DFT results

With r²SCAN+rVV10, we obtain for the palladium niobium selenide PdNb2Se6 (No. 12) a net magnetization of 0.0 μB/atom.
Calculations on Cd5O6H2 (No. 164) with r²SCAN+D4 yield a calculated E_gap of 0.5 eV.
Calculations on Zn2PF (No. 4) with HSE06 hybrid DFT yield a calculated smallest direct gap of 2.44 eV.
With r2SCAN meta-GGA, we obtain for Cs2TeSeS (No. 8) a net magnetization of 0.0 μB/atom.
Calculations on the lead europium chloride PbEuCl4 (No. 123) with r²SCAN+rVV10 yield a mass density of 5.01 g cm⁻³, an atomization energy per atom of 3.92 eV atom⁻¹ and a DOS(E_F) of 0.09 per eV per atom.
Calculations on the indium gallium aluminum antimonide InGa2AlSb4 (No. 31) with r²SCAN+rVV10 yield a formation energy ΔE_cp relative to the most competing phases of 23 meV per atom and an atomization energy per atom of 3.15 eV atom⁻¹.
Calculations on the palladium arsenide Pd2As (No. 225) with DFT (PBEsol) yield a mass density of 9.65 g cm⁻³ and a DOS(E_F) of 0.67 per eV per atom. In the lab, Pd2As (palladoarsenide, P2/m) shows a density of 10.42 g/cm³ (calculated from X-ray cell).
With PET-MAD scaled to r²SCAN, in a cluster expansion on structures that the potential relaxed and DFT didn't, we obtain for ZrCuSi (P4/nmm) (pair: Cu Si) (remark: or higher) a critical temperature for disordering from a machine-learned interatomic potential's cluster expansion, scaled to density functional theory of 4000 K and an onset temperature of the fully disordered phase (DFT-scaled ML-potential cluster expansion) of 4000 K.